Computed values

a-Al29.6Hf9.9O53.3N7.3 / r2SCAN+rVV10 (remark: a learned potential made the glass; this method failed its lab check; its conductivities tend to be low) / Allen-Feldman thermal conductivity at 300 K: 1.04 W/(m K) / thermal diffusivity at 300 K: 0.421 mm²/s